Calculated properties

When the gas-phase oxidative addition Ir(acac)(CO) + CH4 → IrH(acac)(CH3)(CO) (acac: acetylacetonate) is calculated with ωB97X-D3(BJ), the reaction entropy change ΔS at 298 K and a pressure of 1 bar is -132.3 J/(mol K) and the ΣZPE(products) − ΣZPE(reactants) is 0.7 kJ/mol.
We ran r2SCAN+rVV10 on the reaction O-H* + MoO2Cl2 → O-MoO2Cl* + HCl at a full inhibitor layer of aniline (bound by aniline + OH* → C6H6N* + H2O; 3.4 per nm²), less one molecule per cell, on amorphous SiO2 with 4.1 OH/nm² (1.45 nm² surface unit cell) (remark: not checked against measurements; one patch of a glass that a learned potential made; the slab has a lower form) and found that its apparent barrier (transition state vs. separated reactants) is 0.23 eV, its activation energy Ea referenced to the adsorbed state is 0.98 eV, its reaction energy before product desorption, relative to the separated reactants is -0.14 eV and its reaction energy between isolated reactants and isolated products is 0.13 eV.
When a pair of substitutional Mo and P atoms on the Cu sublattice of copper (Fm-3m) (cell with 108 lattice sites, actual separation 3.58 Å, nominal site separation 3.57 Å, 4 mutual host neighbours) is calculated with RPBE on rescaled r2SCAN geometries (remark: the same calculation in r2SCAN missed its lab check on indium's pairs in Cu and Ag), the binding energy (positive for attraction) is -0.065 eV.
We ran r2SCAN+rVV10 on one He atom in amorphous Al2O3 (at one cell's bottleneck, in a ring of 4 Al and 4 O atoms, centred 1.91 Å from the nearest atom of the undisturbed glass, closest contact He to O 2.05 Å) (remark: not checked against measurements; a learned potential made the glass) and found that its bottleneck energy of the easiest permeation path through the glass, relative to the permeant in vacuum is 1.54 eV, its diffusion energy barrier ΔE_diff (top of the easiest pathway through the glass, with the lowest-energy site as zero) is 1.40 eV and its zero-point energy correction to the permeation barrier is 0.09 eV.
We ran DFT-r2SCAN on an O atom (bonded to 1 In and 2 Ga; 2.63 Å from the defect) at interstitial H (charge -1; as a hydroxyl; nearest metals Ga at 2.4 Å, In at 2.8 Å, In at 2.8 Å, Ga at 2.9 Å and Zn at 2.9 Å) in a-InGaZnO4 at a low density of 5.53 g/cm³ (remark: not checked against measurements; a learned potential made the glass; it may ionize in a larger cell; metals trap two of the electrons, and in HSE06 such forms are almost never as stable as charge +1; includes a lasting rearrangement of the glass; without the cell's charged background, about 0.2 eV higher per unit of positive charge; with the core hole its sign may differ) and found that its O 1s binding energy shift without final-state effects, relative to the O average in the defect-free film is -0.37 eV and its O 1s BE shift (initial state only, same atom, defective minus pristine) is -0.27 eV.
We ran HSE06 ΔSCF on r2SCAN+rVV10 geometries on a C atom (in C8H24N4Zr; bonded to 3 H and N; one of 8 alike) of reacted Zr(NMe2)4 (split into C6H18ClN3Zr (with Cl from the slab, with no bond to the surface) and C2H6N (on Si)) on Si(100)-(2×1), with one Cl on each dimer atom (coverage 0.85 per nm²) (remark: not checked against measurements; other products may be lower) and found that its C 1s binding energy shift with respect to C bound to 3 H and one N in gas-phase TDMAZr is 0.17 eV.
We ran DFT-r2SCAN on Ru-site Ta at the energy barrier top for 1/3[1-100] shear on (0001) in ruthenium (P63/mmc) (remark: not checked against measurements) and found that its segregation energy at the site closest to the fault plane (negative = bound) is -0.361 eV and its change in fault energy per 1% of sites, estimated for a dilute random solid solution is -18.3 mJ/m².
We ran DFT (LDA) on Al–Ce co-doped polar o-phase HfO2 (Pca2_1) with Al on 6.25% and Ce on 3.12% of cation sites, compensated by vacancies on 1.56% of O sites (fully relaxed, one Hf29Al2CeO63 SQS, uniform shift-across (SA) switching path through Pbcm, O passing through the cation planes) (remark: the same calculation in r2SCAN+rVV10 missed its lab check; includes an atom's hop to another site; real films switch at far lower fields) and found that its intrinsic Ec from the steepest slope of the path (forward) is 16.7 MV/cm and its intrinsic Ec from the steepest slope of the path (backward) is 15.8 MV/cm.
When the reaction MoF* → Mo* + F* on Mo(110) precovered with 8.9 C per nm² (1.12 nm² cell) is calculated with rev-vdW-DF2 (remark: the layer has a lower arrangement that the search missed; the barrier may be too high, as the path starts above the reactants' lowest state; the surface itself rearranges; the layer rearranges into a higher form than its reference, and a lower one may exist; may include a further rebuilding of the surface; the barrier may be too low, as DFT didn't follow the whole path), the Mo-F bond length in the transition state (breaking bond) is 3.02 Å, the magnitude of the imaginary frequency at the transition state in the rigid-slab approximation is 47 cm^-1, the net charge on the adsorbate at the saddle point (Bader partitioning) is 0.06 e and the ΔE_ZPE‡ for the forward reaction is -0.02 eV.
When the gas-phase reaction CH3CHCHCCH → CH3CCCCH + H2 is calculated with ωB97M(2)//PBE0-D3(BJ) (remark: not checked against measurements), the ΔrH(298 K) is 162.7 kJ/mol.
We ran PBEsol ΔSCF on HSE06 geometries on an O atom (bonded to 2 Si at 1.61 to 1.64 Å with an angle of 137°; 2.6 Å from the defect's centre; 5.4 Å into the amorphous SiO2 from the interface) at an O vacancy (charge 0; 4.7 Å into the amorphous SiO2 from the interface) in a stack of SiO2/Si(110) interface (remark: atoms' shifts narrowly missed their lab check; one small model of the interface) and found that its O 1s XPS peak shift toward higher binding energy from the average position inside the amorphous SiO2 before the defect is introduced is -0.12 eV, its O 1s binding energy shift due to initial-state effects, relative to the line averaged over the interior of the amorphous SiO2 before the defect is introduced is 0.12 eV and its total minus initial-state O 1s BE shift, both measured from the mean line inside the amorphous SiO2 with the defect absent is -0.24 eV.
When the bimolecular gas-phase exchange MoCl4 + Si2H6 → MoHCl3 + SiH3SiH2Cl is calculated with ωB97M-V//ωB97X-D3(BJ), the quantum tunnelling correction factor at 100 °C from the Eckart model for the highest transition state is 1, the quantum tunnelling correction factor at 200 °C from the Eckart model for the highest transition state is 1, the quantum tunnelling correction factor at 300 °C from the Eckart model for the highest transition state is 1 and the quantum tunnelling correction factor at 400 °C from the Eckart model for the highest transition state is 1.
When the Ni(CO)4* fragmentation step giving Ni(CO)3* + CO* on a NiSi(111) slab with an Ni/Si mixed termination is calculated with rev-vdW-DF2, the Ni-C bond length in the transition state (breaking bond) is 2.79 Å, the magnitude of the imaginary frequency at the transition state in the rigid-slab approximation is 86 cm^-1, the net charge on the adsorbate at the saddle point (Bader partitioning) is -2.44 e and the ΔE_ZPE‡ for the forward reaction is -0.03 eV.
When dinickel silicide (Pnma) (0.2 at.% Si-rich) is calculated with PBEsol + transition-state theory with r2SCAN vibrations (remark: the same calculation in r2SCAN missed its lab check on diffusion in compounds; a lower path may exist), the Ea(Df.u., ∥ c, 300 °C) for net transport of whole formula units, non-tracer is 1.35 eV, the base-10 logarithm of the formula-unit diffusion coefficient for net, non-tracer transport parallel to c, in cm²/s, at 100 °C is -23.7, the base-10 logarithm of the formula-unit diffusion coefficient for net, non-tracer transport parallel to c, in cm²/s, at 300 °C is -17.0 and the base-10 logarithm of the formula-unit diffusion coefficient for net, non-tracer transport parallel to c, in cm²/s, at 400 °C is -15.3.
When gaseous MnO2Cl (name: chlorodioxomanganese) is calculated with ωB97M-V//ωB97X-D3(BJ) (remark: a ground state's spin is unsure), the O 2p AO contribution to the excess-electron MO (optimized anion) is 70 %, the Mn 3d AO contribution to the excess-electron MO (optimized anion) is 28 % and the RMS radius of the excess-electron orbital in the relaxed anion is 1.3 Å.
When Cl randomly substituted for N in hafnium nitride (Fm-3m) (concentration 6% on the nitrogen sublattice, 2.9 per 100 sites overall) is calculated with r2SCAN on PBEsol geometries, the electronic density of states at the Fermi energy, N(EF) is 0.31 states/(eV atom).
When N-doped amorphous In-Zn-O (one N_O, In:Zn = 1:3) (at an O site with original Zn–O bonds of 1.92 and 2.15 Å and In–O bonds of 2.17 and 2.43 Å, EF at the CBM, referenced to ½N2 and ½O2) is calculated with HISS (remark: a learned potential made the glass; not checked against measurements, and a related check on crystals missed; a single hole may be bound too weakly; one site in one model; includes a lasting rearrangement of the glass), the formation energy at charge 0 is 5.21 eV.
When Gd-substituted m-phase HfO2 (P21/c) with a Gd cation fraction of 6.25% and a compensating O-vacancy fraction of 1.56% (coherent with the (001) plane of the polar phase at +2% biaxial strain, in its own most stable orientation, one SQS supercell (Hf30Gd2O63)) is calculated with r2SCAN+rVV10, the volumetric mass density is 9.915 g/cm³ and the effective polar-mode frequency is 340 cm^-1.
When a free-standing (211) film of 5 cation layers cut from antipolar orthorhombic (Pbca) ZrO2 (indexed on a 10.1 × 5.3 × 5.1 Å cell, with 8 H2O taken up on each face per 91 Å² cell) is calculated with r2SCAN+rVV10 (remark: not checked against measurements), the interlayer spacing between cation layers 1 and 2 (numbered from the surface, averaged over both faces) is 2.952 Å and the interlayer spacing between cation layers 2 and 3 (numbered from the surface, averaged over both faces) is 2.962 Å.
When a neutral Zn atom interacting with a neutral Au atom in vacuum (lowest state found, E(AB) − E(A) − E(B)) is calculated with scalar-relativistic MP2 (remark: not checked against measurements), the interaction energy ΔE_int at 1.5 Å is 18.00 eV, the interaction energy ΔE_int at 1.6 Å is 10.62 eV, the interaction energy ΔE_int at 1.8 Å is 2.907 eV, the interaction energy ΔE_int at 2 Å is -0.085 eV and the interaction energy ΔE_int at 2.2 Å is -1.057 eV.
When Al0.75Sc0.25N, layered hexagonal, buckling suppressed by constraint, Y dopant on 12.5% of cation sites (stress-free, Al30Sc12Y6N48 SQS supercell, one configuration) is calculated with r2SCAN+rVV10, the Al effective coordination number is 4.4, the d_mean(Al), bond length is 1.982 Å, the Y effective coordination number is 4.9, the d_mean(Y), bond length is 2.233 Å, the Sc effective coordination number is 4.8 and the d_mean(Sc), bond length is 2.125 Å.
We ran ωB97X-D3(BJ) on gaseous Lu(OH)3 (name: trihydroxolutetium) and found that its ZPVE is 1.010 eV, its lowest harmonic wavenumber ν̃_min is 62 cm^-1 and its maximum harmonic vibrational wavenumber is 4030 cm^-1.
We ran r2SCAN-D4//ωB97X-D3(BJ) on the gas-phase dissociative electron attachment e⁻ + Ru(OMe) → Ru + OCH3⁻ (remark: not checked against measurements; an atom's spin-orbit lowering may be too small) and found that its thermochemical threshold at 0 K is 1.42 eV.
We ran r2SCAN+rVV10 on a vacancy of S beside a vacancy of S in the same plane in free-standing monolayer 1T-PtS2 and found that its q at EF = E_VBM + Eg/2 is 0.00 e.